DFT results

[DFT-r2SCAN] CaCdHf2O6 [#148], partner: Ru(0001): work of adhesion Wad on Ru(0001) (r2SCAN) = 0.76 J/m², interface energy γ_int with the (0001) face of ruthenium from r²SCAN = 2.83 J/m²
[DFT-r2SCAN] BaCuSi2BS7 [P31]: mean atomic volume = 20.0 Å3/atom